Calculated properties

Crystal	Symmetry	System	Theory	Remark	Result	observed
Pt3Ni4	#160	-	DFT (PBEsol)	-	electronic density of states near the Fermi level (within about 0.2 eV) 1.565 states/eV per atom; spin polarization around the Fermi energy -65.00 %; maximum atom-resolved spin moment 0.804 μB	-
Na3HgF6	#146	-	HSE12s	doubtful: the average over energy may be far from the value at the Fermi level itself, and can even change the other way	electronic density of states near the Fermi level (within about 0.4 eV) 0.544 states/eV per atom	-
LaAg2SnGe	#107	silicon incorporated on the germanium sublattice (SiGe), 1 out of 5	DFT (PBEsol)	-	electronic density of states near the Fermi level (within about 0.4 eV) 0.278 states/eV per atom	-
Hf2AlN	#166	neutral interstitial aluminum (Al(i)), 28-atom supercell, referenced to the pure elements	PET-OMAD-S (machine-learned potential)	-	ΔEf 1.94 eV	-
Ti3WAl2C2	#156	neutral aluminum-on-carbon antisite defect (AlC) (next to 6 Ti), 32-atom supercell, referenced to the pure elements	r2SCAN meta-GGA	-	ΔEf 6.74 eV	-
Pb3Sn3S4Se2	#156	neutral vacant lead site (VPb) (site 1 of 3), 36-atom supercell, referenced to the pure elements	PET-OMat-S (machine-learned potential)	-	ΔEf 0.97 eV	-
AgCu4In	#216	-	DFT-LDA	-	electronic density of states near the Fermi level (within about 0.4 eV) 0.341 states/eV per atom	-
HfZrSn	#129	-	HSE03	-	calculated band gap Eg 0.00 eV	-
barium vanadium sulfide	#20	-	HSE06 hybrid DFT	-	net magnetic moment μ 0.20 Bohr magnetons per atom	-
ScMnO3	P21/c	S substituting for O (site 1 of 3), 1 in 24	r2SCAN+rVV10	not the ground state	total spin magnetic moment of the cell 32 μB; maximum atom-resolved spin moment 3.451 μB	-
IrGaO4	I41md	-	HSE06 hybrid DFT	-	V/N 10.2 A^3/atom	-
NiC4N2H8O4	C2/m	sheet, 2 layers	DFT (PBEsol)	-	E_vac − E_VBM 4.66 eV	-
alpha′-Ag3In	#221	titanium incorporated on the indium sublattice (TiIn), 1 out of 8	r2SCAN meta-GGA	-	energy of substitution 0.72 eV	-
Li2MgZrSe4	P2/m	-	DFT (PBEsol)	-	calculated band gap Eg 0.43 eV	-
MgY3Ni8	#8	neutral vacant yttrium site (VY) (next to 3 Mg, 12 Ni and 1 Y), 36-atom supercell, referenced to the pure elements	r2SCAN meta-GGA	-	ΔEf 2.21 eV	-
RaCo2F6	#162	-	HSEsol	doubtful	calculated maximum gap around the Fermi energy 4.799 eV	-
WMo14Al	P4/mmm	-	r2SCAN meta-GGA	-	cell length a 6.292 Å; length of lattice vector c 6.296 Å	-
GaS	C2/m	sheet, 2 layers	HSE06+D3(BJ)	-	electron effective mass 0.30 m0	-
Ga2AlN2As	#44	-	optB86b-vdW	-	electronic density of states near the Fermi level (within about 0.4 eV) 0.100 states/eV per atom	-
GaAl4As3Sb2	I-4m2	(100) surface, 8.3 Å film	DFT (PBEsol)	-	E_surf 0.67 J/m2	-
LaPt4Ni	#162	gallium incorporated on the platinum sublattice (GaPt) (6-fold site), 1 out of 24	r2SCAN+SOC	doubtful: it includes the strain energy of another functional's geometry	energy of substitution -0.43 eV	-
AuAgIn(110)	#107	9.0 Å thick layer	HISS	doubtful	electronic density of states near the Fermi level (within about 0.2 eV) 0.212 states/eV per atom	-
iron trialuminide	#136	-	DFT (PBEsol)	-	formation enthalpy -0.34 eV per atom	FeAl3 (C2/m): formation enthalpy = -112 kJ/mol
Ra2Si(111)	#225	9.3 Å thick layer	DFT (PBEsol)	doubtful	E_vac − EF 2.00 eV	-
Zn4As5P3	#1	-	B1WC	-	median optical transition energy 4.979 eV	-
Ag7Zn2Ga2	Imm2	-	r2SCAN meta-GGA	-	cell length a 4.358 Å; cell parameter along the b axis 11.80 Å; length of lattice vector c 7.137 Å; ρ 9.275 g/cm³; nearest-neighbor distance averaged over all atoms 2.686 Å; closest atom–atom distance 2.656 Å	-
B1 zirconium nitride	-	rhenium incorporated on the zirconium sublattice (ReZr), 1 out of 16	r2SCAN+rVV10	-	electronic density of states near the Fermi level (within about 0.4 eV) 0.334 states/eV per atom	-
Pt9Ge5As	#11	pair in the middle configuration	PET-OMat-S (machine-learned potential)	-	defect pairing energy (negative when pairing is favourable) 0.024 eV	-
U2MoWB8	#38	-	DFT-LDA	-	electronic density of states near the Fermi level (within about 0.4 eV) 0.800 states/eV per atom	-
α-Sn	Fd-3m	Mg substituting for Sn, 1 in 32	r2SCAN+D3(BJ)	doubtful	electronic density of states near the Fermi level (within about 0.4 eV) 0.246 states/eV per atom	-
La5GaAl2	#140	neutral vacant lanthanum site (VLa) (6-fold site), 32-atom supercell, referenced to the pure elements	SOGGA	doubtful: it includes the strain energy of another functional's geometry	ΔEf 1.86 eV	-
Ba2In5Al2Ga	#115	-	WC	doubtful: it includes the strain energy of another functional's geometry	formation enthalpy -0.40 eV per atom	-